Computed values

Calculations on BaFeSiO₄ (space group Cc) with r²SCAN+U yield a formation energy from the elements of -2.78 eV per atom. Calculations on MnTi₂O₄ (space group Fd-3m) with DFT-PBE yield a formation energy from the elements of -2.46 eV per atom.